delafossite CuInO₂, (112̄0) plane strained biaxially by +2.25% by HSEsol => calculated band gap 1.42 eV